water-solvated [MoO(C$_6$H$_4$O$_2$)(OH)(H$_2$O)] complex, distorted trigonal bipyramidal, doublet, ligand bound by 2 phenolic O; ligand, in any protonation state: catecholate | ωB97M-V/SMD//B3LYP-D4 with no outer waters | IAO partial charge of Mo: 1.83 e | IAO charge on the catecholate ligand: -1.01 e | IAO fragment charge of the hydroxido ligand: -0.45 e | net charge on the oxo O atom from IAO population analysis: -0.59 e | IAO fragment charge of coordinated H2O: 0.23 e | maximum hydrogen IAO charge: 0.456 e